Simulation summary

crystal	space group	case	theory	remark	result	lab value
In (indium)	#139	(101) facet, 13.8 Å thick layer	PET-OMat-S (machine-learned potential)	-	surface energy γ 0.26 J m-2	In (I4/mmm): mean surface energy 0.63 J/m² (generally measured just below melting point)
K4Se3S3	#1	-	GGA-PBEsol	-	mass per unit volume 2.887 g/cc; average nearest-neighbour interatomic distance 2.586 Å; lattice parameter a 6.375 Å; b-axis length 6.382 Å; lattice parameter c 7.354 Å; average nearest-neighbor distance for sulfur atoms 2.149 Å	-
beta-pyrochlore CsOs2O6	-	neutral Cs_i center, 36-atom host supercell, chemical potentials taken from the elemental phases	SevenNet-0 (machine-learned potential)	doubtful	formation enthalpy -0.25 eV	-
PdP2	C2/c	-	r²SCAN	-	formation energy per atom -0.50 eV atom⁻¹	-
Co	-	(0001) film, about 8 Å thick, with Cu for the outermost Co	GGA-PBEsol	-	density of electronic states g(E) within roughly 0.2 eV on either side of the Fermi level 0.542 states/eV per atom; spin polarization near EF -34.42 %; largest on-site spin moment 1.569 Bohr magnetons	-
Li2MnCoAs2	#115	-	GGA-PBE	doubtful	average volume per atom 15.2 Å³/atom	-
TiCoAgAl	P4mm	Zr substituting for Ti, under -3.6% of biaxial strain in the (001) plane, 1 in 8	PET-OMat-S (machine-learned potential)	-	ΔE_sub 0.29 eV	-
LaRhSi3	I4mm	(100) surface, 4.2 Å film	GGA-PBE	-	density of electronic states g(E) within roughly 0.2 eV on either side of the Fermi level 0.649 states/eV per atom	-
VSSe	#186	2D sheet, layer number N = 1	PBE+D3(BJ)	doubtful	density of electronic states g(E) within roughly 0.2 eV on either side of the Fermi level 0.877 states/eV per atom	-
WMoSe3Te	#156	-	r2SCAN+D3(BJ)	-	lattice parameter a 3.358 Å; lattice parameter c 13.29 Å	-
Hf2Zr2Se3S5	-	2D sheet	r²SCAN	-	EA 5.22 eV	-
NiSi2 (nickel disilicide)	#225	Mn_Ni center, 1 of 8 replaced	GGA-PBEsol	-	ΔE_sub -0.25 eV	-
Ir4Pt2NiPdSi8	Cm	-	GGA-PBE	-	density of electronic states g(E) within roughly 0.4 eV on either side of the Fermi level 0.214 states/eV per atom	-
NaLi3TiSe4	P-43m	-	MACE-MPA-0 (machine-learned potential)	-	average volume per atom 26.5 Å³/atom	-
Sc3AlN4	#11	-	PET-MAD-S 1.6 (machine-learned potential)	-	average volume per atom 10.5 Å³/atom	-
GaAl3S6(010)	#8	7.2 Å thick layer	HSE06@PBE	-	computed energy gap 2.58 eV	-